Calculations on HfZr5AlSb2 [Amm2] with DFT (PBEsol) yield a density of states within about 0.4 eV of the Fermi level of 0.490 states/eV per atom.
Calculations on MgCr5Se8 [I-4m2] with r2SCAN meta-GGA yield a density of states within about 0.4 eV of the Fermi level of 0.275 states/eV per atom, a spin polarisation near the Fermi level of 99.87 % and a largest spin moment on one atom of 3.747 μB.